Simulation summary

Within r2SCAN, a (102)-oriented surface of silver copper selenide AgCuSe2 (space group P21/c) is found to have a surface energy of 0.2 J/m2.

Zn16Hf7RuO32 (space group C2/m) was studied in r2SCANh, where its density ρ equals 6.88 g cm⁻³ and its decomposition energy (negative if stable) equals 74 meV atom⁻¹.